Computed values

With DD-PBE0 on HSE06 geometries, we obtain for Cu on Ge's site in diamond-cubic Ge (Fd-3m) (at the measured lattice, charge 0, spin 1/2, about Cs symmetry, nucleus: Ge with 4 Ge at 2.45 to 2.47 Å, 6.12 Å from the atom with the most spin, mean of 4 alike) (remark: probably depends on the cell's size; sensitive to the k-mesh) a Voronoi spin population of the atom of 0.015 electrons.
With r2SCAN on HSE06 geometries, we obtain for a Ga–vacancy defect pair (Ga_Al–V_N) in aluminum nitride (charge 0, spin 1/2, about C1 symmetry, nucleus: N with 4 Al at 1.88 to 1.90 Å, 4.79 Å from the atom with the most spin) (remark: in a test radical the isotropic part was over 25% off the all-electron value) an isotropic ¹⁴N hfcc of 18.1 MHz and a ¹⁴N anisotropic hyperfine constant b (A∥ = a + 2b) of 1.86 MHz.
Calculations on the reaction SiH2Cl2* → SiHCl2* + H* on Si-terminated C54-TiSi2(111) precovered with 10.3 CH3 per nm² (1.36 nm² cell) with optB88-vdW//rev-vdW-DF2 (remark: the same calculation in rev-vdW-DF2 missed its lab check on clean surfaces' barriers; the layer has a lower arrangement that the search missed; the surface itself rearranges; counts from the reactant's rearranged layer; may include a further rebuilding of the surface; the barrier may be too low, as DFT didn't follow the whole path) yield a transition-state level on the energy profile, with the gas-phase reactant as zero of 1.40 eV.
With HSE06 ΔSCF on r2SCAN geometries, we obtain for the metal atom (of those within 4 Å) whose 1s level changes most at an O vacancy (charge +2) in amorphous Ga2O3 (remark: not checked against measurements; a learned potential made the glass; some sites aren't minima in HSE06; some sites include a lasting rearrangement of the glass) an intersite spread in the chemical shift of the Ga 2p photoelectron binding energy (1σ, restricted to the 39 sites where that atom is Ga) of 0.41 eV.
With HISS, we obtain for an O vacancy with added H and Cl near the interface of Si4O5N2 on Si(001) (0.3 angstroms inside the Si4O5N2 (amorphous) from interface 1) (remark: one site in one model; one charge is only metastable; the same calculation in HSE06 missed its lab check) a +2/+1 CTL with respect to the VBM of Si of -0.29 eV.
Calculations on an O atom (bonded to 2 In and 1 Ga; to 1 In and 2 Ga without the defect; 2.04 Å from the defect) at an O vacancy (charge +2; the missing O was bonded to 4 In; nearest metals In at 2.0 Å, In at 2.3 Å, In at 2.3 Å, In at 2.4 Å and Ga at 3.8 Å) in a-In–Ga–Zn–O with cation ratio In:Ga:Zn = 2:3:1 with r²SCAN (remark: such values missed their lab check; a learned potential made the glass; includes a lasting rearrangement of the glass) yield a ¹⁷O quadrupole coupling constant (C_Q) of 4.34 MHz and an EFG asymmetry parameter η of 0.42.
With PBEsol on HSE06 geometries, we obtain for interstitial K in alpha-quartz SiO2 (P3221) (charge 0, spin 1/2, about C1 symmetry, nucleus: K with 7 O at 2.40 to 2.76 Å, part of the defect, 2.93 Å from the atom with the most spin) (remark: this charge is never the stable one; the isotropic part lacks core polarization) an A_iso(³⁹K) of 4.41 MHz and a b for ³⁹K (A∥ = a + 2b) of 0.12 MHz.
With transition-state theory with Eckart tunneling on ωB97M-V//ωB97X-D3(BJ), we obtain for the gas-phase proton-transfer reaction TaBr2F3 + HF → TaBrF4 + HBr (remark: this method missed its lab check on rates; overstated, as the saddle lies below the reactants) a log₁₀ reaction probability per collision (100 °C, high-pressure limit) of -2.6, a log₁₀ reaction probability per collision (200 °C, high-pressure limit) of -2.9, a log₁₀ reaction probability per collision (300 °C, high-pressure limit) of -3.1 and a log₁₀ reaction probability per collision (400 °C, high-pressure limit) of -3.3.
With PW6B95-D3(BJ)//ωB97X-D3(BJ), we obtain for the gas-phase oxidative addition of H2O to RhH(PF3)3 to form RhH2(OH)(PF3)3 (remark: the same calculation in ωB97M-V missed its lab check on activation energies) an enthalpy of activation at 298 K (singlet pathway, from separated reactants) of 141.7 kJ mol⁻¹.
Calculations on N on O's site next to interstitial H in MgO (Fm-3m) (charge +1, Cs but nearly C3v symmetry, local vibrational mode: the highest of 3, mainly a stretch of N-H) with r²SCAN yield a fraction of the mode's kinetic energy localized on the defect's H atom of 0.93, a fraction of the mode's kinetic energy localized on the defect's N atom of 0.07 and an angular deviation from ⟨111⟩ of the motion of the hydrogen atom in the defect of 1 degrees.
Calculations on Ni at the Σ13 (510)[001] symmetric tilt grain boundary in bcc Mo (substituting for Mo 1.3 Å from the boundary plane, one solute atom per 0.76 nm²) with r²SCAN (remark: this method missed its lab check) yield an E_seg vs. substitutional solute in bulk Mo (E_seg < 0: segregation favored) of -1.22 eV.
Calculations on gaseous ZrF3(OH) (name: trifluoro(hydroxo)zirconium) with binary-encounter-Bethe (BEB) theory on G0W0 levels//ωB97X-D3(BJ) (remark: not checked against measurements) yield an electron-impact total ionization cross section (TICS) at 15 eV of 0.199 Å², an electron-impact total ionization cross section (TICS) at 20 eV of 1.82 Å², an electron-impact total ionization cross section (TICS) at 30 eV of 4.59 Å², an electron-impact total ionization cross section (TICS) at 50 eV of 7.52 Å², an electron-impact total ionization cross section (TICS) at 70 eV of 8.78 Å² and an electron-impact total ionization cross section (TICS) at 100 eV of 9.33 Å².
Calculations on the third intermediate in the aqueous cleavage of the Si-O bond of Si(OH)2F-OSi(OH)3 (a cluster model of SiO2) by acid hydrolysis with H3O⁺ (4 further explicit waters, etchant at 1 mol/L, associative path; at this point: adduct) with B3LYP-D4/C-PCM yield a Si–O(leaving group) distance of 1.936 Å.
With RPBE on rescaled r2SCAN geometries, we obtain for one Br atom captured by the W monovacancy in tungsten mononitride (Pm-3m, cubic) (3 W and 7 N around the Br atom, N of the host moved out of lattice position) (remark: not checked against measurements; the lowest interstitial has a host atom off its site, which may take a high barrier to reach; in the undisturbed crystal it would dissolve less, bind to vacancies much more strongly and perhaps move faster; the small cell strains the interstitial, raising its energy) an interstitial Br–vacancy binding energy without zero-point correction (positive = attractive) of 4.27 eV and a Br–vacancy binding energy (relative to interstitial Br, positive for attraction, with r2SCAN ZPE correction) of 4.27 eV.
Calculations on a surface Ru atom (bonded to O and 9 Ru, and to C of the adsorbate; 1.0 Å below the adsorbate-free surface's top heavy atom; one of 2 alike) beside reacted ZnEt2 (split into C2H5Zn (on Ru) and C2H5 (on Ru)) on Ru(0001), with a quarter layer of O in hcp hollows (2×2) (coverage 0.57 per nm²) with RPBE ΔSCF on r2SCAN+rVV10 geometries (remark: its lab check passed, but had no case like this; other products may be lower) yield a Ru 3d5/2 BE (vs. E_F, one-point calibration to experiment) of 280.15 eV and a Ru 3d5/2 BE shift from the substrate signal of 0.15 eV.
With r²SCAN, we obtain for an O atom (bonded to 1 Ga and 2 Zn; 2.54 Å from the defect) at an O vacancy holding one H (charge -1; as H on metal; the missing O was bonded to 3 Ga; nearest metals Ga at 1.6 Å, Ga at 1.7 Å, Ga at 2.2 Å, Zn at 3.3 Å and Ga at 3.5 Å) in amorphous ternary oxide containing gallium and zinc in a mole ratio of 2 to 1 (remark: such values missed their lab check; a learned potential made the glass; metals trap two of the electrons) a ¹⁷O quadrupole coupling constant (C_Q) of 5.53 MHz and an EFG asymmetry parameter η of 0.47.
With LDA on r2SCAN+rVV10 geometries, we obtain for an unsupported 6-cation-layer (001) slab cleaved from ferroelectric o-HfO2 (Pca21) (polar axis [001], substitutions of 2 F for one O, 1 per side per 26 Å², surfaces named by the polarization before relaxation) (remark: not checked against measurements; the film left that phase as it relaxed, and what it became depends on the search) an excess energy normalised to surface area, averaged over both sides, taking the crystal and free HF and H2O at 0 K as zero of -0.032 J m-2, an energy with respect to the bulk monoclinic (P21/c) phase and isolated HF and H2O molecules at 0 K of 39.9 meV per cation and an E_vac(P+ face) − E_vac(P− face) of 0.00 eV.
Calculations on a free-standing ZrO2 slab (parent phase: monoclinic P21/c, orientation: (001), cation layers: 6) (2×1 cell, bare, 1 La on Zr sites and 1 F on O sites per 54 Å² cell, dopants in the outermost cation layer) with r2SCAN+rVV10 (remark: not checked against measurements) yield an E_sol, La from hexagonal La2O3 and HF, monoclinic ZrO2 and H2O given off of -2.590 eV per La and a vacuum-level offset of the doped film minus that of the undoped film (dopant-side face relative to the opposite face) of -1.46 eV.
With r²SCAN, we obtain for niobium nitride (Fm-3m, cubic) (strained along the (111) plane normal, no lateral cell relaxation) (remark: in r2SCAN the structure is unstable, or nearly so, even before it's strained) a longitudinal stiffness coefficient in the linear elastic regime of 411 GPa.
Calculations on gaseous GaHBr (name: bromohydridogallium) with binary-encounter-Bethe (BEB) theory on G0W0 levels//ωB97X-D3(BJ) (remark: not checked against measurements) yield an electron collisional ionisation rate coefficient in a Maxwellian plasma with kT_e = 2 eV of 4.1e-16 m³/s, an electron collisional ionisation rate coefficient in a Maxwellian plasma with kT_e = 3 eV of 2.9e-15 m³/s, an electron collisional ionisation rate coefficient in a Maxwellian plasma with kT_e = 5 eV of 1.6e-14 m³/s and an electron collisional ionisation rate coefficient in a Maxwellian plasma with kT_e = 10 eV of 7.1e-14 m³/s.
With optB88-vdW//rev-vdW-DF2, we obtain for the reaction Al(N(CH3)2)* → Al* + N(CH3)2* on Al-terminated D023-ZrAl3(110) (remark: the same calculation in rev-vdW-DF2 missed its lab check; the barrier may be too low, as DFT didn't follow the whole path) a forward activation barrier from the adsorbed reactant of 0.59 eV.
Calculations on an O atom (bonded to 1 In and 2 Zn; 3.21 Å from the defect) at an O vacancy holding one H (charge +1; as H on metal; the missing O was bonded to 1 In and 3 Zn; nearest metals Zn at 2.0 Å, Zn at 2.1 Å, In at 2.4 Å, Zn at 2.8 Å and Zn at 3.4 Å) in amorphous In-Zn oxide (In:Zn = 1:3) with LAK on r2SCAN geometries (remark: such values missed their lab check; a learned potential made the glass) yield a ¹⁷O quadrupole coupling constant (C_Q) of 4.00 MHz.
With r2SCAN+rVV10, we obtain for a shorted Hf0.5Zr0.5O2-based FeCAP (Pca21 phase, (111) orientation) with Pt(111) electrodes (6 cation planes thick, ordered alloy, fcc Pt strained to fit the film, abrupt single-domain model, polarization counted from cubic fluorite, with Nb in place of all the outermost cations and 1/2 O added for each outermost cation at its top interface, polarized away from the top interface, at the interface that the polarization points toward) (remark: not checked against measurements; an electrode reconstructed) an areal density of contacts between oxygen in the film and platinum in the electrode of 4.4 per nm², a min. contact length (film O to electrode Pt) of 2.08 Å, a mean separation of film O and electrode Pt atoms in contact across the interface of 2.08 Å, an areal density of contacts between hafnium in the film and platinum in the electrode of 15.5 per nm², a min. contact length (film Hf to electrode Pt) of 2.84 Å and a mean separation of film Hf and electrode Pt atoms in contact across the interface of 3.33 Å.
With r²SCAN, we obtain for an O atom (bonded to 3 In; 3.33 Å from the defect) at interstitial H (charge -1; as a hydroxyl; nearest metals In at 2.4 Å, In at 2.7 Å, In at 2.8 Å, Ga at 2.9 Å and In at 3.4 Å) in a-In–Ga–Zn–O with cation ratio In:Ga:Zn = 10:1:1 (remark: not checked against measurements; a learned potential made the glass; the structure isn't a minimum in HSE06; it may ionize in a larger cell; metals trap two of the electrons, and in HSE06 such forms are almost never as stable as charge +1; includes a lasting rearrangement of the glass; without the cell's charged background, about 0.2 eV higher per unit of positive charge; with the core hole its sign may differ) an initial-state ΔBE(O 1s) vs. the O mean in the defect-free film of -0.60 eV and an initial-state O 1s core-level binding energy shift relative to the same atom in the defect-free structure of 0.01 eV.
With rev-vdW-DF2, we obtain for interstitial nitrogen just below the platinum (111) surface (least strongly bound atom of the N adlayer (10.6 nm⁻², 5 per cell), lowest-energy site at a depth of 2.15 to 4.3 Å, other adatoms remaining on the surface) a N vib. freq. (fixed host, min. of 3 modes) of 631 cm⁻¹, a middle of the three vibrational frequencies of N (host atoms fixed) of 635 cm⁻¹ and a highest of three vibrational eigenfrequencies with only the N atom free to move of 658 cm⁻¹.
Calculations on a shorted capacitor of tetragonal (P4mm) PbTiO3 (001) between Ru(0001) electrodes (11 cation planes thick, ending in TiO2, hcp Ru strained to fit the film, abrupt single-domain model) with RPBE on r2SCAN+rVV10 geometries (remark: the same calculation in r2SCAN+rVV10 missed its lab check; a band edge is near the Fermi level in r2SCAN+rVV10, so carriers may spill into the film; electrons in the film probably pin an interface's barrier; includes any change in the interface's bonding) yield a change in electron Schottky barrier height on polarization reversal (P away from minus toward the electrode) of 0.15 eV.
Calculations on an extra Ge atom in amorphous Ta39Al14N47 (relaxed from the largest voids, mean over sites) with RPBE on r2SCAN geometries (remark: the same calculation in r2SCAN missed its lab check; a learned potential made the glass; other atoms move most in some hops; some hops don't start from their lowest state; single hops understate the barrier to diffusion) yield an energy barrier of the most facile single hop of 0.90 eV and a solution energy at the transition state of the lowest-barrier hop (bulk Ge reference) of 3.15 eV.
With optB88-vdW//rev-vdW-DF2, we obtain for Al(CH3)2 adsorbed on the Al-terminated Al3Ta(110) surface pre-covered by 5.7 I nm⁻² (supercell area of 1.4 nm²) (remark: the same calculation in rev-vdW-DF2 missed its lab check on clean surfaces; an adsorbed state may be short-lived) a ΔE_f (vs. Al(s), CH4(g), H2(g)) of 0.05 eV.
Calculations on a 6-atom Re cluster on Ag(111) (lowest form found, unreacted with the surface) with r2SCAN+rVV10 (remark: this method missed its lab check; rests on an intact structure that is metastable against reacting with the surface) yield a ΔE for detaching one adatom to infinite separation on the surface of 4.23 eV.
Calculations on an As-for-Sb substitution in stibnite antimony trisulfide (4c Wyckoff site, 5 S neighbors, mean distance 2.70 Å) with r2SCAN+rVV10 with HSE06 band edges (remark: a charge may not be stable; a further charge may be stable) yield a max. stable charge state q of 2 e and a lower end of the stable charge-state range of -2 e.
With rev-vdW-DF2, we obtain for CH3CH(CH3)NH2* → CH3CH(CH3)NH* + H* on Al/Cu-terminated θ-CuAl2(101) a d_TS(N-H), breaking bond of 1.67 Å, a TS imaginary mode frequency with a frozen slab (absolute value) of 952 cm⁻¹, a Bader charge on the adsorbate in the transition state (net) of -0.71 e and a zero-point energy correction to the forward activation energy of -0.25 eV.
Calculations on the reaction Al* + 3 F* + 2 Htfac(g) → AlF(tfac)2(g) + 2 HF(g) (tfac = trifluoroacetylacetonate) at the added Al atom (originally bonded to 5 F) on α-AlF3(01-12) plus one AlF3 unit (1.92 nm² supercell) with r2SCAN+rVV10 (remark: this method missed its lab check on which materials etch) yield an overall reaction energy per atom removed of 2.45 eV.